formula; case; theory; remark; result
3R-MoS2; holes; PBEsol on HSE06 bands; The mobility isn't shown to be converged with the carriers' mesh of wavevectors; "m*_cond ∥ a at T = 300 K 0.66 m₀; inertial (conductivity) effective mass parallel to c at 300 K 0.83 m₀"
half-Heusler YPdSb; -; HSE06 hybrid DFT; -; "ε_inf 14.5; refraction index 3.80; birefringence Δn 0.000; sub-gap reflectivity R 0.340; α_e 13.9 Å³ per formula unit"